Calculations on the Mg-W pair (MgZn–WIn) in InGaZnO4 (IGZO) (P2/m, no. 10) (Ga and Zn ordered in rows, charge +1, spin 1, on the In site with 6 O at a mean 2.19 Å, about C1 symmetry, nucleus: In with 6 O at 2.14 to 2.24 Å, 3.34 Å from the atom with the most spin, mean of 2 alike) with HSE06 (remark: sensitive to the k-mesh) yield an indium-115 quadrupole coupling constant eQV_zz/h of 155 MHz, a η of 0.59, an atomic spin population (Voronoi partitioning) of 0.018 electrons, an integrated s spin density inside the atomic PAW sphere of 0.017 electrons, an integrated p spin density inside the atomic PAW sphere of 0.005 electrons and a d-projected spin magnetization within the atom's PAW sphere of 0.001 electrons.
With r²SCAN, we obtain for an ordered alloy formed by replacing 1 out of every 16 Mo atoms with Zr in Mo (molybdenum) (Im-3m, no. 229) (neutral Mo15Zr cell of symmetry Pm-3m, in tension along [100], other stresses relaxed) a transverse strain ε⊥ orthogonal to [010] and the load under an applied tensile strain of 1% of -0.3 %, a transverse strain ε⊥ orthogonal to [010] and the load under an applied tensile strain of 2.5% of -0.6 %, a transverse strain ε⊥ orthogonal to [010] and the load under an applied tensile strain of 5% of -1.2 %, a transverse strain ε⊥ orthogonal to [010] and the load under an applied tensile strain of 7.5% of -1.8 %, a transverse strain ε⊥ orthogonal to [010] and the load under an applied tensile strain of 10% of -2.5 % and a transverse strain ε⊥ orthogonal to [010] and the load under an applied tensile strain of 11.2% of -2.8 %.
Calculations on vacancy-assisted Sb migration in RuSi (ruthenium monosilicide) (Pm-3m, no. 221) (starting from Sb on Ru's site and a vacancy of Ru, whose lowest pair has Sb moved to Si's site) with RPBE on r2SCAN geometries (remark: not checked against measurements; may not be converged with the cell's size; the host rearranges differently round the pair and the lone vacancy) yield a solute–vacancy binding energy (positive = attractive) of 0.62 eV.
With r2SCAN molecular dynamics, we obtain for one impact of a neutral 25 eV Ar atom on (100)-oriented Si slab with a 2×1 reconstruction and every dimer atom singly terminated by Br (incident along the normal, aimed at a point 0.1 Å from the middle of the widest gap between the top atoms, on a line that passes 1.90 Å from Si 1.2 Å below the top and 0.15 Å from Si 2.5 Å below the top, slab at 0 K) (remark: the slab is thin for this impact; one trajectory, not a mean) an E_kin of the remaining atoms at the final time step (574 fs) of 2.75 eV, an increase in potential energy at the end of the 574 fs run of 13.27 eV and a dissipated energy E_diss from damping that mimics the surrounding solid (end of run, 574 fs) of 8.92 eV.
With r2SCAN+rVV10, we obtain for a C atom (bonded to O and Co; one of 2 alike) of intact adsorbed dicobalt hexacarbonyl tert-butylacetylene on TaN(100) (cubic, clean, distorted) (coverage 0.65 per nm²) (remark: the thin slab distorts; the surface is metastable, as it has a lower form; a lower magnetic state wasn't used; partly dissociated, with a bond stretched by over 18%) a r(C-O) of 1.15 Å, a r(C-Co) of 1.74 Å and a height z (z = 0 at the top heavy atom of the adsorbate-free surface) of 3.6 Å.
With r2SCAN-D4//ωB97X-D3(BJ), we obtain for the gas-phase dissociative electron attachment e⁻ + Mg(iPr)2 → Mg(iPr) + iPr⁻ (remark: not checked against measurements) an Eth (thermochemical, 0 K) of 2.14 eV.
With r²SCAN, we obtain for one additional Br atom incorporated in an amorphous Ti37Al27C36 matrix (mean over cells, at the highest saddle of the easiest endless path) (remark: a learned potential made the glass) a minimum Br–host separation of 2.41 Å and a CN of Br of 5.
With G0W0@ωB97X-D3(BJ)//ωB97X-D3(BJ), we obtain for gaseous tBuBr (name: tert-butyl bromide) an ionisation energy of occupied level 1, counted from the highest, degenerate levels grouped of 10.1 eV, an ionisation energy of occupied level 2, counted from the highest, degenerate levels grouped of 11.7 eV, an ionisation energy of occupied level 3, counted from the highest, degenerate levels grouped of 12.6 eV, an ionisation energy of occupied level 4, counted from the highest, degenerate levels grouped of 13.6 eV, an ionisation energy of occupied level 5, counted from the highest, degenerate levels grouped of 14.3 eV and an ionisation energy of occupied level 6, counted from the highest, degenerate levels grouped of 15.6 eV.
With r²SCAN, we obtain for B at an interstitial site (B_i) in ordered In0.25Al0.75As (P-43m, no. 215) (an ordered alloy) (remark: the spin is unsure; a lower state may be missing) a no. of unpaired electrons for defect charge +3 of 0.0, a no. of unpaired electrons for defect charge +1 of 0.0, a no. of unpaired electrons for defect charge 0 of 1, a no. of unpaired electrons for defect charge -1 of 0.0 and an on-site magnetic moment of B in the 0 charge state, integrated over the PAW sphere of 0.28 Bohr magnetons.
With harmonic transition-state theory on RPBE//rev-vdW-DF2, we obtain for bond scission in C2H5* yielding CH3CH* + H* on Si-terminated HfSi(210) (axes chosen so that b < c < a) a base-10 logarithm of the forward reaction rate constant in s⁻¹ at 200 °C of 3.8, a base-10 logarithm of the forward reaction rate constant in s⁻¹ at 300 °C of 5.3, a base-10 logarithm of the forward reaction rate constant in s⁻¹ at 400 °C of 6.4 and a log10(k_rev/s⁻¹) at 300 °C, per site at unit coverages of 4.3.
Calculations on the reaction SiH3N(CH3)2* → N(CH3)2* + SiH3* on Ni-terminated δ-Ni2Si(100) (axes b < a < c) precovered with 2.9 CH2CHCH2 per nm² (1.05 nm² cell) with harmonic transition-state theory on optB88-vdW//rev-vdW-DF2 (remark: the same calculation in rev-vdW-DF2 missed its lab check on clean surfaces' barriers; the layer rearranges into a higher form than its reference, and a lower one may exist; it may split as it lands; the barrier may be too high, as the path starts above the reactants' lowest state; may be too fast, as any rise to the separated fragments isn't counted) yield a base-10 logarithm of the forward reaction rate constant in s⁻¹ at 200 °C of 0.4, a base-10 logarithm of the forward reaction rate constant in s⁻¹ at 300 °C of 2.4 and a base-10 logarithm of the forward reaction rate constant in s⁻¹ at 400 °C of 3.8.
With TASK on r2SCAN geometries, we obtain for Zn2SnO4 (P4122) with Si on 6.25% of the Zn sites (1.5×10²¹ cm⁻³) (periodic array of neutral dopants, site beside 4 O, at the undoped r2SCAN lattice, site symmetry 2, no spin-orbit coupling) (remark: not checked against measurements; another form is close in energy, and other methods may prefer it) a zone-folding-corrected Fermi velocity ratio vF(doped)/vF(undoped band) of 0.96, a spectral weight retained by the unfolded band at EF of 93 %, a Si contribution to the band at the Fermi level of 1.1 % and a projected weight of the undoped band on the atom to be replaced, at the Fermi surface of 1.5 %.
Calculations on the reaction AlH3(N(CH3)3)* → AlH2(N(CH3)3)* + H* on Al-terminated RuAl(100) precovered with 5.6 Cl per nm² (1.07 nm² cell) with optB88-vdW//rev-vdW-DF2 (remark: the same calculation in rev-vdW-DF2 missed its lab check on clean surfaces' barriers; the search may have missed a lower arrangement of the layer) yield an activation barrier relative to the adsorbed reactant of 0.66 eV and a ΔΔE_TS (covered − clean, each vs. gas phase) of -1.35 eV.
Calculations on gaseous Ga(O2CH) (name: (formato)gallium) with G0W0@ωB97X-D3(BJ)//ωB97X-D3(BJ) yield an ionisation energy of occupied level 1, counted from the highest, degenerate levels grouped of 9.5 eV.
With r2SCAN+rVV10, we obtain for the reaction Li(OH)* → Li vacancy + Li(OH)(g) at a top Li atom (originally bonded to 5 F) on LiF(100) (1.18 nm² cell) (remark: not checked against measurements) an energy required for desorption of the etch product of 3.94 eV.
Calculations on a free-standing (110) film of 6 cation layers cut from tetragonal (P42/nmc) HfO2 (indexed on a 3.6 × 3.6 × 5.2 Å cell, with 2 × (O added as a peroxide) on each face per 26 Å² cell) with PBEsol on r2SCAN+rVV10 geometries (remark: not checked against measurements; it may have no barrier to the lower form; only metastable) yield a surface formation energy (mean of both faces, relative to the crystal and free O2 at 0 K) of 1.7 J/m2, an energy above the monoclinic bulk (space group P21/c), with O2 referenced to the free molecule at 0 K of 589.6 meV per cation and a vacuum-level difference ΔE_vac between the two sides (absolute value) of 0.01 eV.
Calculations on HfO2 (polar orthorhombic Pca2₁) doped with Gd on 12.5% of the cation sublattice and charge-balanced by vacancies on 3.12% of O sites ((111) film at 0% biaxial strain, one quasi-random Hf28Gd4O62 cell, uniform polarization reversal with oxygen crossing the cation planes, through Pbcm) with r2SCAN+rVV10 (remark: this method missed its lab check; real films switch at far lower fields) yield an intrinsic coercive field from max. dE/dP along the path, forward switching of 22.4 MV/cm and an intrinsic coercive field from the maximum slope of the switching path, backward of 30.0 MV/cm.
Calculations on the decomposition of surface-bound Al(CH3)2Cl2 to surface-bound Al(CH3)Cl2 and CH3 on aluminum-terminated NiAl(100) with harmonic transition-state theory on RPBE//rev-vdW-DF2 (remark: the barrier may be too low, as DFT didn't follow the whole path) yield a base-10 logarithm of the forward reaction rate constant in s⁻¹ at 200 °C of 4.6, a base-10 logarithm of the forward reaction rate constant in s⁻¹ at 300 °C of 5.6, a base-10 logarithm of the forward reaction rate constant in s⁻¹ at 400 °C of 6.3 and a log10(k_rev/s⁻¹) at 300 °C, per site at unit coverages of -2.1.
Calculations on a single Cu adatom on 1.5% biaxially tensile-strained Al(111) with r2SCAN+rVV10 yield a minimum adatom–Al distance at the TS of the lowest-barrier hop of 2.33 Å, a saddle-point height over the outermost atom of the clean surface, lowest-energy hopping path of 1.57 Å, a q_Bader at the saddle point of the easiest hop of -1.20 e and an adatom local spin magnetic moment, magnitude, by Hirshfeld analysis at the saddle of the minimum-barrier hop of 0.00 Bohr magnetons.
With DD-PBE0 on HSE06 geometries, we obtain for the F-Zr pair (FO–ZrAl) in α-aluminum oxide (charge +1, spin 1/2, about C1 symmetry, nucleus: Al with 6 O at 1.83 to 1.98 Å, 3.56 Å from the atom with the most spin) a ²⁷Al quadrupolar coupling constant of -3.15 MHz and an atomic spin population (Voronoi partitioning) of 0.003 electrons.
Calculations on the oxidation of the In–P bond in the InP cluster model In(OH)2(H2O)-PH2 by HO2⁻ in water (3 further explicit waters, etchant at 1 mol/L, multistep oxidation) with LC-ωPBE-D3(BJ)/SMD//B3LYP-D4 (remark: this method missed its lab check; includes the metal's uptake of water; the metal may hold too few waters) yield a G(TS3, In-P breaking + H transfer) − G(separated reactants) at 25 °C of -320.4 kJ/mol.
Calculations on the aqueous cleavage of the Sn-O bond of SnF3-OSn(OH)3 (a cluster model of SnO2) by H2O2 (keeping its O-O bond) (3 further explicit waters, etchant at 1 mol/L, a path on which the metal first binds the new group) with B3LYP-D4/C-PCM (remark: this method missed its lab check; the metal has fewer neighbors than in many solids, so may react far more easily than its film; the metal may hold too few waters; ωB97M-V's barriers on metals are below measured ones; forms with a further bridge, which can be much lower, were left out) yield a Gibbs free energy increase at 25 °C between the two points that define the ωB97M-V barrier of 54.5 kJ/mol.
Calculations on Ta on Ni's site in amorphous Ni50Ta50 (mean over sites) with r²SCAN (remark: not checked against measurements; a learned potential made the glass; only 2 sites gave a value; sites were chosen for an easy hop of the host's atom) yield an Eb(solute–V_Ni), neighbouring pair, positive for attraction of 0.21 eV.
With LAK on r2SCAN+rVV10 geometries, we obtain for Se-substituted 2H-MoS2 (P63/mmc, 1% of S replaced, N_Se = 3.7×10²⁰ cm⁻³) (bulk layered crystal, periodic array of neutral dopants, at the undoped r2SCAN+rVV10 lattice, no spin-orbit coupling) (remark: not checked against measurements) a computed bandgap of the undoped material of 1.080 eV and a computed bandgap from the top of the filled bands to the bottom of the empty bands in the doped cell, on the sampled k-mesh of 1.077 eV.
With RPBE//r2SCAN+rVV10, we obtain for the etch step H(g) → H (on the site's neighbour Si), with the surface's Si-Si parted (the first reaction of H• near the Ge-Si back bond of (*Ge)(*Si)(*SiF)GeF) on F-terminated Si0.5Ge0.5(100)-(2×1) with one F per dimer atom (near the site: one Si that starts bonded to Si at 2.34, Si at 2.37, Si at 2.37 and Ge at 2.40 Å, 1.22 nm² cell) (remark: not checked against measurements; one random arrangement of the alloy) an energy change on forming the product from the separated reactants of -0.89 eV.
Calculations on a supported Co_4 cluster on NH2- and NH-covered β-Si3N4(10-10) (4.5 and 4.5 per nm², respectively) (lowest heaped or upright form) with r2SCAN+rVV10 (remark: an atom lies within the surface) yield a shortest intracluster Co–Co distance of 2.21 Å, a min. distance to a surface nitrogen atom of 1.99 Å, a Q_Bader of the cluster of -0.01 e, a total Hirshfeld spin moment of the cluster of 8.0 Bohr magnetons and an energy to detach the cluster from the support with its shape held frozen (positive if bound) of 3.47 eV.
With PBEsol ΔSCF on r2SCAN+rVV10 geometries, we obtain for an F atom (bonded to N; one of 3 alike) of intact adsorbed NF3 on hydroxylated m-ZrO2(-111) slab with 4.5 bridge-bonded OH per nm² of surface (coverage 0.75 per nm²) (remark: not checked against measurements; at best metastable, as a reacted form is lower; less sure, as electrons probably drifted into a level that the hole pulls down) a F 1s core-electron binding energy shift (ΔCEBE) relative to F bound to N in an isolated NF3 molecule of -1.55 eV.
Calculations on a Rh-for-Sr substitution (RhSr) in tausonite (STO) (with the pure elements as reservoirs) with rev-vdW-DF2 with HSE06 band edges (remark: not checked against measurements) yield an E_form (EF at midgap) of 7.06 eV and a favoured charge state with the Fermi energy at the middle of the band gap of 1 e.
Calculations on the surface step with line direction [001] on the (110) plane of Cu (copper) (Fm-3m, no. 225) (unreconstructed, one layer high) with LDA on rescaled PBEsol geometries (remark: not checked against measurements; not resolved from the numerical error) yield an inverse-square step repulsion constant A (A/w² contribution to the step energy per length at separation w) of 13 meV Å.
With rev-vdW-DF2, we obtain for IrCl(CO)3 adsorbed on Si-terminated IrSi(011) (axes b < a < c) precovered with 3.8 N(CH3)2 per nm² (1.57 nm² cell) (remark: it may split as it lands) a net adsorbate charge (Bader partitioning of the electron density) of -1.51 e, an adsorbate-induced work function change of 0.44 eV and a harmonic ν_max of the adsorbate of 1960 cm-1.
With r2SCAN + a Boltzmann size-effect model, we obtain for Ca2Pt2Cd (Immm, no. 71) ((100) top surface, current in that plane and perpendicular to [010], single crystal with fully diffuse surfaces) (remark: not checked against measurements; its bulk resistivity comes from a calculation that missed its lab check) a thin-film resistivity at 295 K and 5 nm thickness of 24.0 micro-ohm cm, a thin-film resistivity at 295 K and 10 nm thickness of 19.4 micro-ohm cm and a thin-film resistivity at 295 K and 20 nm thickness of 16.7 micro-ohm cm.
With r2SCAN+rVV10, we obtain for a VN(001)/P4mm-KNbO3(001)/VN(001) capacitor under short-circuit boundary conditions (16 cation planes thick, ending in NbO2 below and KO above, rock-salt VN strained to fit the film, started as one domain, polarized away from the top interface) (remark: not checked against measurements; sensitive to the k-mesh; carriers spilled into the film in r2SCAN+rVV10, so barriers and fields reflect a pinned band edge, not the interface) an out-of-plane internal field E_int in the film (positive if parallel to the polarization) of 0.7 MV/cm.